The (100) face of copper bismuth oxide (CuBiO3) (Pnma) (6.6 Å thick) was studied in HISS (remark: doubtful), where its calculated band gap equals 0.34 eV.
Within HSE, a two-dimensional (2D) nanosheet of MoVSeTe3 (C2/m) (4-layer-thick film) is found to have a calculated band gap of 0.00 eV.
Within MS0, a (100)-oriented KAg2PSe4 surface (I-42m) (3.4 Å thick) is found to have a calculated band gap of 2.37 eV.
A sheet of Sn4Ge4Se5Te3 (Pm) (2 layers) was studied in r2SCAN+rVV10 (remark: doubtful: the cells may differ in a second way, such as a distortion that only some of them made, so their differences needn't come from the stated change), where its calculated band gap equals 0.43 eV.
Within rev-vdW-DF2, germanium(II) oxide (GeO) (Pca2_1) is found to have a calculated band gap of 2.05 eV.
Within HSE06+D3, Sb6S4Te5 (C2/m) is found to have a calculated band gap of 0.75 eV.
a (11-20)-oriented Sr2CuO2Br surface (R-3m) (6.0 Å thick) was studied in PBEsol+U+D3, where its calculated band gap equals 1.99 eV.
The (100) face of Ti-Nb-Mo compound Ti2Nb5Mo (I4/mmm) (9.1 Å thick) was studied in SOGGA, where its calculated band gap equals 0.00 eV.
Within DFT-LDA, a (100)-oriented ordered CdS0.6Se0.4 surface (Immm) (3.9 Å thick) is found to have a calculated band gap of 1.51 eV.
Within DFT-LDA, the (110) face of Rh-In compound Rh8In (I4/mmm) (11.5 Å thick) is found to have a calculated band gap of 0.00 eV.
Within HSE, a (111) thin film of Sr-Tl compound SrTl3 (thickness ~8 Å, Ca replacing the outermost Sr atoms) is found to have a calculated band gap of 0.00 eV.
Within HSE, the (010) face of Fe-Pt-Al compound Fe2Pt3Al (Cmmm) (17.5 Å thick) is found to have a calculated band gap of 0.00 eV.
Within r2SCAN-L, the (001) face of Lu-Ni-Al compound LuNiAl2 (Cmcm) (13.5 Å thick) is found to have a calculated band gap of 0.00 eV.
The (11-20) surface of TaCrGaC (P-3m1) (6.0 Å film) was studied in HSE, where its calculated band gap equals 0.00 eV.
Within HSE, a (001)-oriented RbO4I surface (I4_1/a) (12.9 Å thick) (remark: doubtful: two programs disagree under PBEsol) is found to have a calculated band gap of 4.79 eV.
A (010) film of TiRh2 (about 8 Å thick, with Co for the outermost Rh) was studied in GGA-PBEsol, where its calculated band gap equals 0.00 eV.
A (110) thin film of Ru-Ir compound RuIr8 (~12 Å thick ({100} of the parent cubic lattice), outermost Ir replaced by Co) was studied in HISS, where its calculated band gap equals 0.00 eV.
Within r²SCAN, β-sodium disulfide is found to have a calculated band gap of 1.60 eV.
Within r2SCAN+SOC, the (010) face of Sc-Zr-Ga compound ScZrGa4 (Imm2) (9.8 Å thick) is found to have a calculated band gap of 0.00 eV.
The (100) face of yttrium scandium indium nitride (YScIn2N4) (I-4m2) (7.1 Å thick) was studied in HSE, where its calculated band gap equals 1.60 eV.
The (10-10) face of Ti-In compound Ti5In (P-62m) (13.1 Å thick) was studied in r²SCAN, where its calculated band gap equals 0.00 eV.
Within PBEsol+DMFT, tantalum molybdenum carbide (TaMoC2) (P2) is found to have a calculated band gap of 0.00 eV.
Within BEEF-vdW, the (100) surface of TiCoAl (I4mm) (7.0 Å film) is found to have a calculated band gap of 0.00 eV.
Within r²SCAN, the (111) surface of Ba2MgH6 (Fm-3m) (18.4 Å film) is found to have a calculated band gap of 3.13 eV.